First-principles data

We ran PET-OMat-S (machine-learned potential) on FeRh7 (space group I4/mmm) and found that its softest optical mode frequency at q = 0 (negative if unstable) is 127.0 cm^-1. When Hf1 O7 Sn1 Sr3 (space group I4mm) is calculated with MACE-MPA-0+D3(BJ) (machine-learned potential), the softest optical mode frequency at q = 0 (negative if unstable) is 52.20 cm^-1. We ran Tersoff (force field) on 4H-Ge (+4.5% shear strain between [0001] and [11-20]) and found that its softest optical mode frequency at q = 0 (negative if unstable) is 73.11 cm^-1. When Al2 Cu1 In1 O4 (space group P-6m2) is calculated with MACE-MPA-0 (machine-learned potential), the softest optical mode frequency at q = 0 (negative if unstable) is 61.41 cm^-1. When Ag1 Cl6 Co1 Rb2 (space group P-3m1) is calculated with r2SCAN meta-GGA, the softest optical mode frequency at q = 0 (negative if unstable) is 49.43 cm^-1. When Pd1 Ru8 (space group I4/mmm) is calculated with HSE06 hybrid DFT, the softest optical mode frequency at q = 0 (negative if unstable) is 116.5 cm^-1. We ran MACE-MPA-0 (machine-learned potential) on O4 Sb1 Y1 (space group I41/amd) and found that its softest optical mode frequency at q = 0 (negative if unstable) is 67.37 cm^-1. We ran SevenNet-l3i5 (machine-learned potential) on Co3 Cu1 In1 Sb1 (space group P3m1) and found that its softest optical mode frequency at q = 0 (negative if unstable) is 70.50 cm^-1. When Ag2 Cd3 Y2 (space group C2/m) is calculated with PET-OMat-S (machine-learned potential), the softest optical mode frequency at q = 0 (negative if unstable) is 59.25 cm^-1. When Mn1 O8 Pb1 Sb2 (space group Cmmm) is calculated with SevenNet-l3i5 (machine-learned potential), the softest optical mode frequency at q = 0 (negative if unstable) is 92.75 cm^-1. When Ca1 Hg1 Si2 Zn1 (space group I-4m2) is calculated with MACE-MPA-0 (machine-learned potential), the softest optical mode frequency at q = 0 (negative if unstable) is -42.47 cm^-1. We ran PET-OMat-S (machine-learned potential) on As3 P1 Y4 (space group Pm-3m) and found that its softest optical mode frequency at q = 0 (negative if unstable) is 94.20 cm^-1. When CO2-III (space group Cmce) (+2.25% biaxial strain in the (010) plane, other dimensions held) is calculated with HSE06+D3, the softest optical mode frequency at q = 0 (negative if unstable) is 49.80 cm^-1. When C2 Cl16 Si6 (space group P-1) (at 4.5 GPa) is calculated with r²SCAN+D3(BJ), the softest optical mode frequency at q = 0 (negative if unstable) is 42.64 cm^-1. We ran r2SCAN meta-GGA on Ge7 Si1 (space group P-4m2) (+1% uniaxial strain along [100]) and found that its softest optical mode frequency at q = 0 (negative if unstable) is 80.65 cm^-1. We ran MACE-MPA-0 (machine-learned potential) on B2 Cr2 Pd1 (space group Immm) (remark: not the ground state) and found that its softest optical mode frequency at q = 0 (negative if unstable) is 168.4 cm^-1. We ran DFT (PBEsol) on Lu5 P1 Se4 (space group I4/mmm) and found that its softest optical mode frequency at q = 0 (negative if unstable) is 35.89 cm^-1. We ran PET-OMAD-S (machine-learned potential) on YLuP (space group P4/nmm) and found that its softest optical mode frequency at q = 0 (negative if unstable) is 84.37 cm^-1. We ran rev-vdW-DF2 on C2 Cu2 N2 O1 S1 (space group Pm) and found that its softest optical mode frequency at q = 0 (negative if unstable) is 21.88 cm^-1. We ran SevenNet-l3i5 (machine-learned potential) on MgLaAu2Zn2 (space group C2/m) and found that its softest optical mode frequency at q = 0 (negative if unstable) is 40.33 cm^-1. When Co4 Mo1 Pt1 (space group F-43m) is calculated with r2SCAN meta-GGA (remark: doubtful: the run may have ended in a false, metastable or unconverged electronic or spin state), the softest optical mode frequency at q = 0 (negative if unstable) is -246.7 cm^-1. We ran rVV10 on Al1 Cl4 I2 V1 (space group C2/m) and found that its softest optical mode frequency at q = 0 (negative if unstable) is 41.85 cm^-1. We ran DFT (PBEsol) on Al2 Ir2 Mn1 Nb2 Ni1 (space group P-4m2) and found that its softest optical mode frequency at q = 0 (negative if unstable) is 31.03 cm^-1. We ran DFT (PBEsol) on As2 Nb1 Ta1 (space group Imm2) (+2.4% biaxial strain in the (001) plane) and found that its softest optical mode frequency at q = 0 (negative if unstable) is 128.8 cm^-1. We ran MACE-MPA-0 (machine-learned potential) on Ba2PrRuO6 (space group P4/mmm) and found that its softest optical mode frequency at q = 0 (negative if unstable) is -316.9 cm^-1. We ran DFT (PBEsol) on Au1 Br3 Cl1 Ga1 (space group P1) and found that its softest optical mode frequency at q = 0 (negative if unstable) is 22.90 cm^-1, its ε_∞ (isotropic average) is 3.352 and its zero-frequency electronic refractive index (directional average) is 1.831. When Bi2GeTe4 (space group I-4m2) is calculated with PET-OMAD-S (machine-learned potential), the softest optical mode frequency at q = 0 (negative if unstable) is -86.27 cm^-1. When Hg2 S4 Se1 Zn3 (space group I-4m2) is calculated with Stillinger-Weber (force field), the softest optical mode frequency at q = 0 (negative if unstable) is 43.39 cm^-1. When B1 ScN (+0.5% biaxial strain in the (001) plane) is calculated with MACE-MPA-0 (machine-learned potential), the softest optical mode frequency at q = 0 (negative if unstable) is 274.4 cm^-1. When Ca2AuO2Cl (space group R-3m) is calculated with MACE-MPA-0+D3(BJ) (machine-learned potential), the softest optical mode frequency at q = 0 (negative if unstable) is 74.52 cm^-1. When Al4 Fe1 (space group I4/m) is calculated with HSE06 hybrid DFT, the softest optical mode frequency at q = 0 (negative if unstable) is 168.8 cm^-1. We ran MACE-MPA-0 (machine-learned potential) on Zn2InPN4 (space group I-4) and found that its softest optical mode frequency at q = 0 (negative if unstable) is 139.1 cm^-1.